DFT results

HSE06 gives BaCuO4 [P-1] a theoretical band gap E_g of 2.2 eV.